Calculated properties

NbVRu3Sn2 in R3m | TPSS (remark: doubtful: it includes the strain energy of another functional's geometry) | formation energy: -0.3 eV per atom
SnTi2Te3Se3 in P3m1 | MACE-MPA-0 (machine-learned potential) (remark: doubtful: it includes the strain energy of another functional's geometry) | formation energy: -0.7 eV per atom
Ag4SnBi in F-43m | r2SCAN+SOC | formation energy: 0.1 eV per atom
PtNiF2 in R-3m | rev-vdW-DF2 | formation energy: -0.8 eV per atom
Pd9CuSn2 in P4/mmm | SevenNet-0 (machine-learned potential) | formation energy: -0.3 eV per atom
Fr2PdF5 in P4/mmm | r2SCAN+rVV10 (remark: doubtful: it includes the strain energy of another functional's geometry) | formation energy: -2.4 eV per atom
Hf2ZrVSe8 in C2/m | PET-OMat-S (machine-learned potential) (remark: doubtful: it includes the strain energy of another functional's geometry) | formation energy: -1.1 eV per atom
CrMoO6 in P4/mmm | r2SCAN | formation energy: -1.5 eV per atom
Mn5Ga2Pb in I-4m2 | PBEsol (remark: not the ground state) | formation energy: 0.2 eV per atom
TaWIr6 in P-6m2 | TPSS (remark: doubtful: it includes the strain energy of another functional's geometry) | formation energy: -0.5 eV per atom
Ca6Mg2N in Fm-3m | PBEsol | formation energy: -0.3 eV per atom
orthorhombic silicon monophosphide | rev-vdW-DF2 | formation energy: -0.1 eV per atom [lab value: formation enthalpy = -15 kcal/mol]
MgScSn6 in P4/mmm | SOGGA11 | formation energy: -0.3 eV per atom
AlAsO4 in Cmcm | SevenNet-l3i5 (machine-learned potential) | formation energy: -1.9 eV per atom [lab value: AlAsO4 (P3121): formation enthalpy = -1431.1 kJ/mol (298.15 K)]
manganese aluminum germanide in I4mm | SCAN+rVV10 | formation energy: -0.2 eV per atom
Co2AuCuSn4 in P-3m1 | PBEsol | formation energy: -0.1 eV per atom